Relaxed structures from a DFT study of the C vacancy at the Si core of the Frank partial of vacancy type in SiC (P63mc)

They can include metastable forms and reference structures, such as a clean host or a free molecule. Learned potentials proposed many of the starting structures, and made any amorphous part.

The defect in the dipole's cell (C359Si360, charge +1, net moment 1 μB), relaxed in r2SCAN:
719
Lattice="15.9459 -19.0004 0.0069 16.0182 19.0004 0.1043 0 0 12.3107" pbc="T T T"
Si 14.175 -8.37 0.027
C 14.19 -6.492 0.043
Si 24.797 -8.03 0.069
C 19.474 -6.548 0.053
C 24.798 -6.153 0.069
Si 15.975 -5.933 0.052
C 16.022 -4.062 0.072
C 10.704 -3.712 0.057
Si 17.782 -3.441 0.065
Si 12.542 -3.339 0.081
C 17.861 -1.567 0.073
C 12.684 -1.513 0.149
Si 16.12 -0.938 0.1
C 16.119 0.928 0.107
C 8.987 2.866 0.112
Si 26.572 3.312 0.126
C 14.29 3.411 0.128
C 19.501 3.414 0.091
Si 10.73 3.749 0.137
Si 16.026 4.059 0.107
C 26.597 5.223 0.107
C 10.688 5.609 0.104
Si 7.12 5.75 0.064
C 21.284 5.828 0.098
C 16.008 5.932 0.097
Si 23.084 6.301 0.12
Si 12.455 6.38 0.102
Si 17.767 6.572 0.091
C 7.128 7.66 0.063
C 23.08 8.179 0.102
C 12.466 8.26 0.089
C 17.767 8.462 0.085
Si 10.658 8.689 0.083
Si 15.99 9.081 0.085
C 10.661 10.574 0.071
Si 10.974 -0.87 0.209
Si 14.382 1.551 0.154
C 24.725 2.897 0.225
C 11.039 0.918 0.265
Si 9.219 1.024 0.384
Si 25.051 0.997 0.476
Si 6.357 0.229 1.228
C 7.996 -3.324 1.411
Si 4.459 -2.307 1.435
C 4.495 -0.358 1.365
C 16.795 -16.749 1.505
C 18.624 -14.197 1.533
C 13.252 -14.022 1.537
Si 15.047 -13.476 1.536
C 9.727 -11.121 1.543
C 7.943 -8.4 1.52
Si 11.51 -8.155 1.55
C 6.163 -5.681 1.489
Si 7.968 -5.23 1.473
C 2.63 -2.902 1.47
Si 24.039 -0.945 1.547
Si 0.805 0.328 1.472
Si 27.292 0.631 1.546
C 6.352 2.286 1.484
Si 2.675 2.881 1.489
Si 20.412 -13.515 1.552
C 15.047 -11.564 1.553
C 20.404 -11.584 1.575
Si 18.61 -10.994 1.565
Si 13.285 -10.829 1.552
C 18.597 -9.094 1.577
C 13.263 -8.937 1.561
C 23.924 -8.737 1.603
Si 16.827 -8.457 1.574
Si 22.12 -8.294 1.59
C 16.838 -6.568 1.589
C 22.121 -6.417 1.594
C 11.514 -6.272 1.559
Si 18.603 -5.938 1.592
Si 13.333 -5.836 1.584
Si 23.87 -5.677 1.603
C 18.636 -4.064 1.603
C 13.391 -3.986 1.616
C 23.852 -3.831 1.603
Si 15.173 -3.421 1.615
Si 20.382 -3.408 1.596
Si 9.814 -3.014 1.6
Si 25.48 -2.866 1.595
C 29.112 -2.922 1.616
C 15.268 -1.555 1.642
C 20.473 -1.542 1.592
Si 18.711 -0.942 1.608
C 30.91 -0.3 1.611
C 18.687 0.926 1.589
Si 22.054 1.509 1.621
Si 16.944 1.563 1.632
Si 29.235 3.056 1.641
Si 8.038 3.31 1.627
C 22.095 3.33 1.641
C 16.891 3.439 1.643
Si 18.633 4.058 1.627
C 8.031 5.222 1.614
C 13.37 5.845 1.643
C 18.64 5.93 1.628
Si 9.776 6.102 1.637
Si 15.122 6.54 1.635
Si 20.414 6.503 1.628
C 9.797 7.989 1.623
Si 7.982 8.381 1.604
C 15.121 8.427 1.626
C 20.418 8.383 1.625
Si 23.995 8.711 1.637
Si 13.327 8.948 1.626
Si 18.655 9.076 1.622
C 13.316 10.85 1.615
C 18.642 10.974 1.613
Si 11.508 11.311 1.609
Si 22.202 11.409 1.615
Si 16.858 11.634 1.613
C 11.493 13.234 1.604
C 16.842 13.557 1.604
Si 13.22 14.097 1.608
Si 18.64 14.173 1.594
Si 14.98 16.759 1.6
Si 13.541 -0.916 1.682
C 13.562 0.926 1.706
C 27.428 2.578 1.667
C 11.676 3.324 1.685
Si 23.895 3.726 1.692
Si 13.405 3.993 1.666
C 23.937 5.587 1.66
Si 25.752 5.979 1.651
C 9.946 -1.181 1.779
Si 11.822 1.508 1.776
C 8.761 -0.072 2.035
C 7.283 -0.565 2.609
Si 7.18 -2.515 2.906
Si 3.572 0.306 2.94
C 8.829 -5.959 3.03
Si 5.313 -4.951 3.021
C 5.346 -3.006 2.982
C 1.724 -0.324 2.994
C 3.592 2.238 3.018
Si 5.409 2.909 3.033
C 14.057 -16.683 3.068
Si 15.89 -16.093 3.054
C 15.921 -14.169 3.072
Si 17.72 -13.553 3.076
Si 12.384 -13.304 3.08
C 17.72 -11.635 3.098
C 12.38 -11.393 3.089
Si 15.945 -10.967 3.096
Si 21.266 -10.88 3.12
Si 10.635 -10.58 3.082
C 15.934 -9.073 3.109
C 21.252 -8.988 3.123
C 10.597 -8.689 3.084
Si 14.175 -8.37 3.105
Si 19.472 -8.432 3.119
Si 24.795 -8.027 3.141
Si 8.844 -7.858 3.057
C 14.19 -6.492 3.121
C 19.478 -6.541 3.129
C 24.793 -6.148 3.14
Si 15.975 -5.932 3.13
Si 21.232 -5.859 3.133
Si 10.656 -5.577 3.097
Si 26.508 -5.242 3.138
C 16.022 -4.061 3.15
C 21.248 -3.986 3.137
C 10.704 -3.712 3.135
Si 17.783 -3.44 3.144
Si 22.981 -3.291 3.142
C 26.464 -3.285 3.132
Si 28.146 -2.312 3.146
Si 21.306 -0.923 3.147
Si 29.965 0.373 3.147
C 21.178 0.909 3.111
Si 19.462 1.558 3.141
C 5.387 4.874 3.083
Si 7.12 5.75 3.141
C 7.128 7.66 3.14
C 10.659 10.576 3.146
C 14.147 13.501 3.146
C 19.528 13.504 3.135
Si 15.93 14.19 3.142
C 15.905 16.12 3.135
Si 17.731 16.751 3.114
Si 12.542 -3.339 3.159
C 17.86 -1.565 3.153
C 12.685 -1.512 3.226
C 23.122 -1.373 3.166
Si 16.118 -0.936 3.178
C 28.003 -0.242 3.155
C 16.115 0.931 3.183
Si 14.378 1.552 3.231
C 8.988 2.866 3.19
Si 26.556 3.306 3.211
C 14.288 3.412 3.205
C 19.475 3.424 3.168
Si 10.731 3.749 3.214
Si 21.228 4.001 3.172
Si 16.023 4.06 3.184
C 26.597 5.225 3.19
C 10.688 5.609 3.182
C 21.273 5.849 3.169
C 16.008 5.932 3.174
Si 23.077 6.309 3.187
Si 12.455 6.38 3.18
Si 17.767 6.573 3.168
C 23.08 8.184 3.175
C 12.466 8.261 3.167
C 17.768 8.464 3.162
Si 10.657 8.69 3.16
Si 21.323 8.948 3.165
Si 15.99 9.081 3.162
C 21.304 10.838 3.154
C 15.973 10.984 3.153
Si 14.174 11.559 3.152
Si 19.538 11.584 3.15
Si 10.975 -0.87 3.286
C 11.04 0.919 3.342
C 24.697 3.051 3.256
Si 9.22 1.024 3.461
Si 24.179 1.359 3.713
Si 6.357 0.229 4.305
C 4.495 -0.358 4.441
C 7.996 -3.324 4.489
C 2.629 -2.903 4.546
Si 4.459 -2.308 4.513
Si 0.792 0.326 4.544
C 16.79 -16.752 4.583
C 18.623 -14.199 4.611
C 13.234 -14.043 4.616
Si 15.036 -13.489 4.615
Si 20.411 -13.516 4.63
C 15.042 -11.572 4.63
C 9.73 -11.111 4.621
Si 18.609 -10.995 4.642
Si 13.285 -10.827 4.63
C 13.263 -8.936 4.638
C 7.942 -8.399 4.597
Si 11.51 -8.154 4.627
C 11.514 -6.272 4.637
C 6.163 -5.681 4.567
Si 7.968 -5.23 4.551
Si 22.03 1.545 4.619
C 6.352 2.286 4.561
Si 2.672 2.879 4.567
C 20.403 -11.584 4.651
C 18.597 -9.094 4.653
C 23.923 -8.738 4.677
Si 16.827 -8.457 4.652
Si 22.116 -8.3 4.667
C 16.839 -6.568 4.666
C 22.113 -6.429 4.671
Si 18.603 -5.939 4.67
Si 13.333 -5.836 4.661
Si 23.857 -5.698 4.679
C 18.636 -4.065 4.681
C 13.391 -3.986 4.693
C 23.83 -3.87 4.682
Si 15.173 -3.42 4.693
Si 20.383 -3.411 4.68
Si 9.814 -3.014 4.677
Si 25.487 -2.966 4.688
C 29.099 -2.917 4.684
C 15.269 -1.554 4.721
C 20.463 -1.55 4.684
Si 24.198 -1.111 4.741
Si 18.703 -0.94 4.695
C 30.881 -0.303 4.68
Si 27.169 0.543 4.746
C 18.652 0.927 4.688
Si 16.924 1.564 4.724
C 27.366 2.513 4.739
Si 29.196 3.025 4.717
Si 8.039 3.31 4.705
C 16.883 3.441 4.724
C 22.059 3.386 4.712
Si 13.405 3.993 4.744
Si 18.624 4.063 4.712
C 8.031 5.222 4.691
C 23.932 5.638 4.744
C 13.37 5.845 4.721
C 18.638 5.934 4.709
Si 25.757 5.994 4.731
Si 9.777 6.102 4.714
Si 15.122 6.54 4.714
Si 20.411 6.511 4.712
C 9.797 7.988 4.701
Si 7.982 8.38 4.681
C 15.121 8.427 4.703
C 20.418 8.388 4.705
Si 23.995 8.712 4.716
Si 13.326 8.948 4.703
Si 18.654 9.078 4.701
C 13.315 10.851 4.691
C 18.641 10.975 4.691
Si 11.507 11.312 4.682
Si 22.201 11.409 4.692
Si 16.858 11.635 4.69
C 11.487 13.237 4.671
C 16.841 13.556 4.68
Si 13.214 14.099 4.68
Si 18.64 14.172 4.671
Si 14.968 16.758 4.672
Si 13.541 -0.916 4.761
C 13.562 0.927 4.786
C 11.676 3.324 4.763
Si 23.857 3.805 4.792
C 9.947 -1.181 4.856
C 25.235 0.449 4.9
Si 11.822 1.508 4.854
C 8.762 -0.071 5.112
C 7.284 -0.565 5.687
Si 7.18 -2.515 5.983
Si 3.57 0.305 6.015
C 14.045 -16.693 6.143
Si 15.881 -16.098 6.129
C 15.917 -14.173 6.149
Si 8.844 -7.859 6.136
C 8.828 -5.959 6.108
Si 5.312 -4.951 6.099
C 5.346 -3.007 6.06
C 1.72 -0.325 6.065
C 21.21 0.91 6.15
C 3.592 2.237 6.095
Si 5.409 2.909 6.11
Si 17.718 -13.555 6.153
Si 12.385 -13.303 6.159
C 17.718 -11.636 6.175
C 12.383 -11.391 6.167
Si 15.943 -10.971 6.173
Si 21.265 -10.883 6.198
Si 10.637 -10.577 6.162
C 15.933 -9.076 6.186
C 21.251 -8.993 6.201
C 10.597 -8.687 6.162
Si 14.175 -8.37 6.182
Si 19.471 -8.435 6.197
Si 24.796 -8.034 6.218
C 14.19 -6.492 6.198
C 19.476 -6.546 6.208
C 24.795 -6.159 6.215
Si 15.974 -5.932 6.207
Si 21.229 -5.867 6.212
Si 10.656 -5.577 6.175
Si 26.517 -5.261 6.223
C 16.021 -4.061 6.228
C 21.243 -4 6.217
C 10.704 -3.712 6.213
Si 17.782 -3.441 6.223
Si 12.542 -3.339 6.236
Si 22.977 -3.316 6.233
C 26.485 -3.327 6.223
Si 28.154 -2.327 6.233
C 17.857 -1.567 6.235
Si 21.331 -0.922 6.213
Si 29.96 0.358 6.236
Si 19.487 1.555 6.217
C 19.475 3.424 6.248
C 5.387 4.873 6.16
Si 7.12 5.75 6.219
Si 17.767 6.574 6.25
C 7.128 7.659 6.217
C 12.467 8.259 6.245
C 17.768 8.465 6.242
Si 10.659 8.688 6.237
Si 21.321 8.952 6.246
Si 15.99 9.081 6.241
C 10.662 10.574 6.223
C 21.303 10.841 6.233
C 15.973 10.984 6.23
Si 14.173 11.557 6.228
Si 19.538 11.584 6.228
C 14.144 13.5 6.219
C 19.528 13.504 6.213
Si 15.928 14.19 6.217
C 15.902 16.119 6.207
Si 17.729 16.75 6.189
C 12.685 -1.512 6.305
C 23.134 -1.414 6.257
Si 16.116 -0.936 6.26
C 28.044 -0.269 6.261
C 16.108 0.93 6.273
Si 14.375 1.552 6.315
C 8.988 2.866 6.268
C 24.694 3.082 6.324
Si 26.546 3.317 6.28
C 14.287 3.412 6.286
Si 10.731 3.749 6.292
Si 21.225 4.006 6.254
Si 16.022 4.06 6.267
C 26.602 5.235 6.268
C 10.689 5.609 6.259
C 16.008 5.933 6.254
C 21.271 5.856 6.256
Si 23.073 6.324 6.281
Si 12.456 6.379 6.258
C 23.078 8.194 6.259
Si 10.975 -0.87 6.364
C 11.041 0.919 6.421
Si 9.22 1.024 6.539
Si 24.446 1.269 6.563
Si 6.357 0.229 7.382
C 4.495 -0.358 7.517
C 6.163 -5.681 7.645
Si 7.967 -5.23 7.629
C 7.996 -3.324 7.567
C 2.629 -2.903 7.622
Si 4.459 -2.307 7.589
Si 0.799 0.324 7.619
Si 22.146 1.511 7.613
C 6.352 2.286 7.638
Si 2.672 2.879 7.644
C 16.79 -16.753 7.658
C 18.622 -14.199 7.687
C 13.237 -14.043 7.694
Si 15.037 -13.489 7.693
Si 20.41 -13.517 7.707
C 15.043 -11.572 7.709
C 20.403 -11.586 7.729
C 9.732 -11.111 7.699
Si 18.609 -10.996 7.719
Si 13.286 -10.827 7.707
C 18.596 -9.096 7.731
C 13.263 -8.936 7.716
Si 16.827 -8.459 7.729
C 7.942 -8.399 7.678
Si 22.116 -8.306 7.745
Si 11.51 -8.154 7.706
C 16.838 -6.569 7.744
C 22.114 -6.436 7.75
C 11.514 -6.272 7.715
Si 18.602 -5.94 7.748
Si 13.333 -5.836 7.739
Si 18.639 14.172 7.749
Si 14.977 16.755 7.75
C 23.924 -8.742 7.755
Si 23.861 -5.713 7.757
C 18.636 -4.066 7.759
C 13.39 -3.986 7.771
C 23.838 -3.892 7.763
Si 15.172 -3.42 7.771
Si 20.383 -3.41 7.755
Si 9.814 -3.014 7.755
Si 25.491 -2.978 7.764
C 29.111 -2.932 7.764
C 15.266 -1.555 7.801
C 20.474 -1.549 7.752
Si 24.218 -1.113 7.821
Si 13.54 -0.916 7.84
Si 18.713 -0.941 7.77
C 30.905 -0.307 7.755
Si 27.198 0.524 7.845
C 18.674 0.924 7.765
Si 16.941 1.563 7.803
C 27.372 2.511 7.811
Si 29.197 3.023 7.792
Si 8.038 3.31 7.782
C 11.676 3.323 7.842
C 16.888 3.439 7.804
C 22.089 3.354 7.771
Si 13.405 3.993 7.824
Si 18.631 4.058 7.792
C 8.031 5.222 7.769
C 23.937 5.63 7.828
C 13.37 5.844 7.8
C 18.639 5.932 7.79
Si 25.758 5.993 7.81
Si 9.777 6.102 7.792
Si 15.123 6.539 7.793
Si 20.413 6.509 7.796
C 9.798 7.987 7.778
Si 7.983 8.378 7.758
C 15.123 8.426 7.782
C 20.418 8.388 7.787
Si 23.996 8.712 7.799
Si 13.328 8.946 7.781
Si 18.655 9.077 7.781
C 13.318 10.847 7.769
C 18.641 10.975 7.769
Si 11.51 11.304 7.763
Si 22.201 11.409 7.771
Si 16.857 11.634 7.768
C 11.494 13.221 7.756
C 16.84 13.556 7.757
Si 13.218 14.091 7.759
C 9.946 -1.181 7.934
C 13.563 0.927 7.869
Si 11.823 1.508 7.935
Si 23.88 3.786 7.857
C 25.266 0.443 8.012
C 8.761 -0.071 8.19
C 7.283 -0.565 8.764
C 5.345 -3.006 9.137
Si 7.18 -2.515 9.061
C 1.73 -0.324 9.142
Si 3.573 0.306 9.092
C 14.055 -16.694 9.218
Si 15.887 -16.096 9.206
C 15.919 -14.172 9.227
Si 17.719 -13.555 9.231
Si 12.388 -13.303 9.236
C 12.384 -11.391 9.244
Si 10.637 -10.579 9.239
C 10.598 -8.688 9.241
Si 8.845 -7.858 9.214
C 8.829 -5.959 9.186
Si 5.312 -4.951 9.177
C 21.277 0.909 9.199
C 3.593 2.238 9.171
Si 5.409 2.909 9.188
C 5.387 4.874 9.238
C 17.719 -11.636 9.253
Si 15.944 -10.97 9.251
Si 21.266 -10.884 9.275
C 15.934 -9.076 9.264
C 21.251 -8.995 9.279
Si 14.175 -8.37 9.26
Si 19.471 -8.436 9.274
Si 24.799 -8.04 9.297
C 14.19 -6.492 9.276
C 19.475 -6.547 9.285
C 24.8 -6.169 9.295
Si 15.974 -5.933 9.285
Si 21.229 -5.87 9.288
Si 10.656 -5.577 9.253
Si 26.521 -5.263 9.302
C 16.021 -4.062 9.305
C 21.243 -4.002 9.293
C 10.703 -3.712 9.291
Si 17.781 -3.441 9.3
Si 12.541 -3.339 9.314
Si 22.983 -3.329 9.304
C 26.494 -3.331 9.301
Si 28.172 -2.336 9.309
C 17.857 -1.567 9.308
C 23.145 -1.43 9.324
Si 16.119 -0.937 9.336
Si 21.347 -0.923 9.278
C 28.113 -0.28 9.328
Si 29.994 0.354 9.307
Si 19.54 1.548 9.279
C 8.987 2.866 9.345
C 19.494 3.417 9.322
Si 21.252 3.979 9.319
Si 16.027 4.058 9.345
C 26.607 5.233 9.345
C 10.688 5.609 9.337
Si 7.12 5.75 9.296
C 21.28 5.837 9.332
C 16.009 5.931 9.333
Si 12.456 6.379 9.336
Si 17.768 6.572 9.328
C 7.129 7.659 9.296
C 23.081 8.181 9.341
C 12.468 8.258 9.322
C 17.768 8.462 9.32
Si 10.661 8.687 9.316
Si 21.324 8.947 9.326
Si 15.99 9.081 9.319
C 10.664 10.57 9.304
C 21.305 10.838 9.312
C 15.974 10.983 9.309
Si 14.174 11.556 9.307
Si 19.539 11.583 9.306
C 14.147 13.497 9.3
C 19.528 13.504 9.29
Si 15.93 14.188 9.296
C 15.908 16.117 9.286
Si 17.734 16.75 9.267
C 12.683 -1.513 9.383
Si 10.973 -0.87 9.442
C 16.124 0.929 9.354
Si 14.384 1.551 9.395
C 24.716 3.062 9.404
Si 26.561 3.312 9.355
C 14.29 3.411 9.365
Si 10.73 3.749 9.37
Si 23.082 6.302 9.364
C 11.038 0.918 9.499
Si 9.219 1.024 9.617
Si 24.512 1.242 9.648
Si 6.356 0.229 10.46
C 7.995 -3.324 10.644
C 4.495 -0.358 10.596
C 16.797 -16.75 10.735
C 6.163 -5.681 10.723
Si 7.967 -5.23 10.706
C 2.63 -2.902 10.702
Si 4.459 -2.307 10.668
Si 0.812 0.326 10.696
Si 22.216 1.487 10.683
C 6.352 2.286 10.716
Si 2.675 2.881 10.721
C 18.625 -14.197 10.765
C 13.24 -14.041 10.771
Si 15.04 -13.487 10.771
Si 20.412 -13.515 10.785
C 15.043 -11.57 10.787
C 20.404 -11.585 10.808
C 9.729 -11.118 10.775
Si 18.61 -10.995 10.797
Si 13.286 -10.828 10.785
C 18.597 -9.096 10.809
C 13.263 -8.937 10.795
C 23.925 -8.74 10.837
Si 16.827 -8.458 10.806
C 7.943 -8.4 10.754
Si 22.116 -8.307 10.822
Si 11.51 -8.155 10.784
C 16.838 -6.569 10.821
C 22.112 -6.439 10.827
C 11.514 -6.273 10.793
Si 18.602 -5.94 10.825
Si 13.333 -5.836 10.817
Si 23.861 -5.722 10.832
C 18.635 -4.066 10.835
C 13.39 -3.987 10.849
C 23.837 -3.908 10.836
Si 15.172 -3.421 10.848
Si 20.382 -3.41 10.828
Si 9.813 -3.014 10.833
Si 25.488 -2.989 10.837
C 29.12 -2.931 10.845
C 20.466 -1.544 10.816
Si 18.714 -0.944 10.84
C 30.931 -0.303 10.832
C 18.722 0.924 10.843
C 8.031 5.222 10.847
Si 7.983 8.379 10.838
C 13.317 10.849 10.848
C 18.642 10.973 10.847
Si 11.508 11.309 10.845
Si 22.202 11.409 10.849
Si 16.858 11.634 10.846
C 11.492 13.233 10.842
C 16.841 13.556 10.836
Si 13.221 14.092 10.84
Si 18.64 14.173 10.827
Si 14.987 16.757 10.828
C 15.267 -1.556 10.876
Si 24.221 -1.135 10.875
Si 13.54 -0.917 10.916
Si 27.279 0.495 10.878
C 13.561 0.925 10.942
Si 16.965 1.562 10.881
C 27.39 2.503 10.889
Si 29.21 3.025 10.869
Si 8.038 3.31 10.86
C 11.676 3.323 10.919
C 22.105 3.329 10.851
C 16.898 3.437 10.881
Si 23.901 3.719 10.948
Si 13.405 3.993 10.9
Si 18.642 4.052 10.863
C 23.947 5.587 10.92
C 13.369 5.845 10.877
C 18.643 5.926 10.866
Si 25.757 5.984 10.884
Si 9.777 6.102 10.87
Si 15.122 6.54 10.869
Si 20.418 6.497 10.868
C 9.798 7.987 10.857
C 15.121 8.426 10.859
C 20.419 8.379 10.863
Si 23.996 8.71 10.874
Si 13.327 8.947 10.859
Si 18.656 9.075 10.857
C 9.945 -1.181 11.012
C 25.388 0.352 11.033
Si 11.822 1.508 11.011
C 8.76 -0.072 11.268
C 7.283 -0.565 11.842
Si 7.18 -2.514 12.139
C 5.345 -3.006 12.215
C 1.728 -0.323 12.225
Si 3.573 0.306 12.173
C 14.067 -16.683 12.298
Si 15.895 -16.09 12.283
C 15.925 -14.167 12.304
Si 17.722 -13.552 12.308
Si 12.387 -13.306 12.312
C 17.721 -11.634 12.331
C 12.38 -11.395 12.321
Si 15.946 -10.967 12.328
Si 10.634 -10.582 12.316
C 15.935 -9.073 12.341
C 10.597 -8.691 12.318
Si 8.845 -7.858 12.291
C 8.829 -5.959 12.264
Si 10.656 -5.577 12.33
Si 5.312 -4.951 12.254
C 23.083 -1.469 12.34
Si 21.327 -0.939 12.345
C 21.379 0.904 12.32
C 3.593 2.239 12.25
Si 5.409 2.91 12.266
C 5.387 4.874 12.316
Si 17.734 16.752 12.347
Si 21.266 -10.881 12.355
C 21.252 -8.99 12.36
Si 19.47 -8.435 12.352
Si 21.226 -5.87 12.364
Si 26.516 -5.243 12.388
C 21.236 -4.007 12.368
Si 22.97 -3.336 12.365
C 26.487 -3.288 12.389
Si 28.186 -2.32 12.385
C 28.172 -0.263 12.385
Si 30.021 0.362 12.38
Si 19.568 1.552 12.371
Si 21.258 3.969 12.388
Si 21.325 8.947 12.4
C 21.305 10.838 12.388
C 15.974 10.984 12.387
Si 14.174 11.558 12.386
Si 19.539 11.583 12.383
C 14.148 13.5 12.38
C 19.528 13.504 12.368
Si 15.931 14.19 12.375
C 15.908 16.12 12.368
